First-principles data

When a self-supporting (110)-cut sheet of orthorhombic HfO2 (polar space group Pmn2_1, No. 31) made up of 5 layers of cations (indices for (a, b, c) = (3.4, 5.1, 3.8) Å, substitutional NH on O sites, 2 per 47 Å² on each side) is calculated with r2SCAN+rVV10 (remark: not checked against measurements; sensitive to the arrangement of H), the absolute difference in E_vac between the top and bottom surfaces is 0.01 eV and the IE shift vs. bare film (from bulk Ev, avg. of both faces) is -0.95 eV.
When Cr adatom on a free-standing 1T-PtS2 monolayer with a nearest-neighbour S divacancy across the layer, one vacancy in the top and one in the bottom face is calculated with rev-vdW-DF2 on r2SCAN+rVV10 geometries (remark: the same calculation in r2SCAN+rVV10 missed its lab check; may not be converged; the empty opening is metastable; the highest hop lies on one face, not in the crossing), the transition-state energy for penetration relative to the free atom is -2.98 eV and the relative energy of the pass-through transition state (zero: adatom on pristine sheet) is -1.10 eV.
When a β-Ga2O3 film (C2/m phase, (-201) orientation, free-standing, 2 cation layers) (indices defined for lattice constants 12.2, 3.0, 5.8 Å, nothing adsorbed) is calculated with r2SCAN+rVV10 (remark: not checked against measurements; the film left that phase as it relaxed, and what it became depends on the search), the average bond length in cation layer 1 from the surface with the higher vacuum level is 1.832 Å and the average bond length in cation layer 2 from the surface with the higher vacuum level is 1.964 Å.
We ran HSE06//r2SCAN+rVV10 on the removal of one surface atom as ZnCl2(g) on originally adsorbate-free amorphous InGaZnO4 following an uptake of 6.0 HCl per nm² (1.16 nm² supercell) (remark: not checked against measurements; a rebuilt layer, which a real surface needn't reach; an upper bound; one patch of a glass that a learned potential made) and found that its removal energy at the easiest site found, with any ligands taken from the surface is 1.32 eV.
When Cl at the O position (ClO) in hafnon (HfSiO4) is calculated with r2SCAN with HSE06 band edges (remark: such peaks were too low in GaN; this method missed its lab check on levels), the PL band maximum ħω_max for radiative capture of a VBM hole in charge state -1 is 3.12 eV.
When the gas-phase ion-pair formation e⁻ + Rh(EtCp)(C2H4) → Rh(EtCp)⁻ + C2H4⁺ + e⁻ is calculated with ωB97M-V//ωB97X-D3(BJ) (remark: not checked against measurements), the thermochemical onset at 0 K is 11.48 eV.
When CHC adsorbed on the Al-terminated (110) surface of γ-TiAl is calculated with rev-vdW-DF2 (remark: this method missed its lab check), the formation energy with CH4(g) and H2(g) as reference states is 2.07 eV.
We ran B2GP-PLYP-D3(BJ)//ωB97X-D3(BJ) on gaseous Ir(O2CH)2⁺ (triplet, cation of: bis(formato)iridium) (remark: the singlet is spin-contaminated, so the true gap is probably about twice this) and found that its ΔE_elec(singlet − triplet) is 0.28 eV.
When Cl at the O position (ClO) in sapphire (Al2O3) (charge +1, atom: Al with 5 O at 1.77 to 2.05 Å and 1 Cl at 2.26 Å, 2.3 Å from the defect) is calculated with r2SCAN meta-GGA, the Al Bader charge q (ground state) is 2.50 e and the Δq_Bader(Al) relative to the pristine bulk is -0.01 e.
We ran r2SCAN+rVV10 on rescaled rev-vdW-DF2 geometries on F adsorbed on Pt(111) (2.1 F atoms per nm², energetically preferred site) (remark: the same calculation in rev-vdW-DF2 missed its lab check on pure metals) and found that its adsorption energy (F taken from gaseous HF minus ½ H2, negative if exothermic) is 0.63 eV.
When polar orthorhombic (Pca21) ZrO2 with Ba on 3.12% of the cation sites and compensating vacancies on 1.56% of the O sites ((001) layer under equibiaxial strain of 0%, one Zr31BaO63 special quasi-random cell, domain-wall-free switching with interchange of spacer and polar sublayers) is calculated with r2SCAN+rVV10 (remark: this method missed its lab check; real films switch at far lower fields), the intrinsic coercive field for forward switching, from the steepest slope of the energy path is 9.6 MV/cm and the intrinsic switching field from the maximum slope of the energy path, backward is 7.6 MV/cm.
When an O atom (bonded to 2 In and 2 Zn; 2.96 Å from the defect) at interstitial H (charge +1; as a hydroxyl; nearest metals Zn at 2.4 Å, In at 2.8 Å, Zn at 2.8 Å, Zn at 2.8 Å and In at 2.9 Å) in amorphous In-Zn mixed oxide with a molar In-to-Zn ratio of 1:5 is calculated with r2SCAN meta-GGA (remark: such values missed their lab check; a learned potential made the glass; includes a lasting rearrangement of the glass), the ¹⁷O QCC (C_Q) is 1.24 MHz and the electric field gradient asymmetry parameter is 0.14.
When gas-phase CoOI fragmenting into CoI and atomic oxygen is calculated with CCSD(T)//ωB97X-D3(BJ) (remark: not checked against measurements), the BDE(0 K) is 4.40 eV.
We ran r2SCAN+rVV10 on atomic O adsorbed on Ge(110), with one H on each top Ge atom (coverage of 0.74 nm⁻²) (remark: at best metastable, as a reacted form is lower in r2SCAN+rVV10; a bond of the surface opens) and found that its net Bader charge of the adsorbate is -1.28 e, its vacuum level shift upon adsorption is 0.03 eV and its adsorbate magnetic moment, Hirshfeld spin analysis, magnitude is 0.00 μ_B.
When the dissociation of an isolated ReO2F2 molecule into ReOF2 and O⁻ upon capture of a free electron is calculated with B2GP-PLYP-D3(BJ)//ωB97X-D3(BJ) (remark: not checked against measurements), the thermochemical onset at 0 K is 4.45 eV.
We ran RPBE on Cl segregated at the Σ9 (114)[1-10] symmetric tilt grain boundary in fcc Rh (area per solute atom of 1.23 nm²) (remark: only its sign in r2SCAN was checked against measurements; the fracture surfaces are metastable) and found that its Rice-Wang ΔW_sep per solute, most favorable free-surface site on either side of the fracture (< 0 embrittling) is -4.30 eV.
When gaseous Zn(OiPr)2 (name: diisopropoxozinc) is calculated with ωB97M-V//ωB97X-D3(BJ) (remark: not checked against measurements), the vertical ionization potential is 9.47 eV, the AIE is 9.03 eV, the electron affinity (adiabatic) is 0.42 eV and the VDE of the anion is 1.75 eV.
When SiCl4 on AlN(10-10) with full OH coverage of the top Al atoms and full H coverage of the top N atoms (one per atom) (molecular adsorption, coverage 1.08 nm⁻²) is calculated with r2SCAN+rVV10 (remark: the surface is metastable, as it has a lower form; at best metastable, as a reacted form is lower in r2SCAN+rVV10), the net Bader charge of the adsorbate is 0.00 e and the vacuum level shift upon adsorption is 1.60 eV.
We ran ωB97M-V//ωB97X-D3(BJ) on the gas-phase dissociative electron attachment e⁻ + CH2Cl → CHCl + H⁻ (remark: not checked against measurements; a ground state's spin is unsure) and found that its thermochemical onset at 0 K is 3.53 eV.
When a free-standing (110) film of 7 cation layers cut from rock salt (Fm-3m) ZnO (bare) is calculated with PBEsol on r2SCAN+rVV10 geometries (remark: not checked against measurements; it may have no barrier to the lower form; only metastable), the E_surf (mean of both faces) is 1.62 J/m2, the energy above the bulk wurtzite phase (P63mc) is 597.1 meV per cation and the absolute difference in E_vac between the top and bottom surfaces is 0.00 eV.
When TiN in Fm-3m (under a constant hydrostatic tension of 2 GPa, in tension along [111], other stresses relaxed, stress and strain counted from the hydrostatic state) is calculated with r2SCAN meta-GGA (remark: not checked against measurements; in r2SCAN an instability sets in before the peak), the tensile σ_ideal (first true-stress peak) is 109.3 GPa and the nominal tensile strain at the stress maximum is 42.5 %.
When SiHF* → SiH* + F* on the Si-terminated (10-11) surface of hexagonal MoSi2 is calculated with harmonic transition-state theory on rev-vdW-DF2 (remark: this method missed its lab check on barriers), the base-10 logarithm of the forward reaction rate constant in s⁻¹ at 200 °C is 8.7, the base-10 logarithm of the forward reaction rate constant in s⁻¹ at 300 °C is 9.4, the base-10 logarithm of the forward reaction rate constant in s⁻¹ at 400 °C is 9.8 and the log10 of the reverse rate constant in s⁻¹ at 300 °C, per site at unit coverages is 7.9.
When the gas-phase dissociative electron attachment e⁻ + Ga(allyl)Me → Ga(allyl) + CH3⁻ is calculated with CCSD(T)//ωB97X-D3(BJ) (remark: not checked against measurements), the thermochemical onset at 0 K is 1.12 eV.
We ran optB88-vdW//rev-vdW-DF2 on O2 adsorbed on Ru(10-15) (remark: the same calculation in rev-vdW-DF2 missed its lab check; some starts fell apart, so it may be short-lived) and found that its chemisorption or physisorption energy (negative if bound) is -2.86 eV and its formation energy with H2O(g) and H2(g) as reference states is 1.91 eV.
When a Ga atom (bonded to 4 O; to 5 O without the defect; 2.51 Å from the defect) at an O vacancy (charge +2; the missing O was bonded to 2 In, 1 Ga and 1 Zn; nearest metals Zn at 2.1 Å, In at 2.4 Å, Ga at 2.5 Å, In at 2.7 Å and Zn at 3.3 Å) in amorphous In-Ga-Zn oxide (In:Ga:Zn = 3:1:1) is calculated with r2SCAN meta-GGA (remark: not checked against measurements; a learned potential made the glass; includes a lasting rearrangement of the glass; without the cell's charged background, about 0.2 eV higher per unit of positive charge; with the core hole its sign may differ), the Ga 1s XPS binding energy shift (initial-state approximation) referenced to the mean of all Ga sites in the defect-free film is 0.33 eV and the Ga 1s binding energy shift without final-state effects, relative to the same atom in the absence of the defect is 0.31 eV.
When a Zr atom (bonded to 3 N and 5 C) of intact adsorbed ZrCp(NMe2)3 on bare RuAl(110) surface (surface coverage 1.00 nm⁻²) is calculated with r2SCAN on r2SCAN+rVV10 geometries, the ground-state QTAIM charge of Zr is 2.12 e, the Bader charge on Zr in the core-hole state, including the charge of the hole is 1.78 e and the number of electrons gained by the adsorbate on core-hole formation from Bader analysis, which overestimates the charge transfer is 1.04.
When the dissociative attachment of a free electron to TeO(OH) (gas phase, products Te(OH)⁻ and O) is calculated with PBE0-D3(BJ)//ωB97X-D3(BJ) (remark: not checked against measurements), the thermochemical onset at 0 K is 2.02 eV.
We ran scalar-relativistic LDA on a two-atom system of uncharged Mn and Pt in free space (zero of energy at infinitely separated atoms, lowest electronic state obtained) (remark: not checked against measurements; lacks spin-orbit coupling, which matters here) and found that its potential energy of interaction with the atoms 1 Å apart is 141.7 eV, its potential energy of interaction with the atoms 1.1 Å apart is 84.74 eV, its potential energy of interaction with the atoms 1.2 Å apart is 50.13 eV, its potential energy of interaction with the atoms 1.3 Å apart is 29.13 eV, its potential energy of interaction with the atoms 1.4 Å apart is 16.51 eV and its potential energy of interaction with the atoms 1.5 Å apart is 8.405 eV.
When crystalline Ir(acac)3 (molecular solid, P21/c, 4 f.u. per primitive cell, assumed isostructural with the chromium analogue) is calculated with r2SCAN+rVV10//rev-vdW-DF2 (remark: the same calculation in rev-vdW-DF2 missed its lab check on differences between like compounds), the sublimation energy excluding zero-point and thermal contributions is 156.0 kJ/mol and the enthalpy of sublimation at 298 K is 149.1 kJ/mol.
When an extra Mg atom in phosphosilicate glass with one P to eight Si (mean over cells' lowest sites) is calculated with DD-PBE0 on r2SCAN geometries (remark: not checked against measurements; the glass is a bond-switching model), the E(0/2+) - E_VBM is 5.38 eV.
When an O atom (neighbours Ga at 1.80 Å (which has 4 O), In at 2.16 Å (6 O), In at 2.18 Å (5 O); 2.98 Å from the defect) at an O vacancy (charge +2; the missing O was bonded to 2 In and 1 Ga; nearest metals In at 2.5 Å, In at 2.6 Å, Ga at 2.9 Å, Ga at 3.1 Å and In at 3.5 Å) in amorphous In-Ga oxide (In:Ga = 3:1) (1 eV broadening, energy scale calibrated to ZnO's measured peak) is calculated with r2SCAN with a full core hole (remark: such values missed their lab check; a learned potential made the glass), the O K-edge absorption onset at a cross section of 0.25 Mb is 531.44 eV, the center of gravity of the O K-edge absorption from 528 to 548 eV is 538.38 eV, the position of the 1st of 4 absorption peaks at the O K edge is 533.4 eV, the O K-edge XAS peak position (peak 2 of 4) is 536.2 eV, the oxygen K-edge NEXAFS peak position (3rd peak out of 4) is 537.9 eV and the O K-edge NEXAFS peak position (4th of 4) is 540.3 eV.
When HfCl4 on Si(100)-(2×1) with each dimer atom capped by a single F (molecular adsorption, coverage 0.85 nm⁻²) is calculated with r2SCAN+rVV10 (remark: at best metastable, as a reacted form is lower in r2SCAN+rVV10), the min. d(Hf–F), adsorbate Hf to surface F is 2.49 Å and the largest Hf-Cl bond length change upon adsorption is 0.039 Å.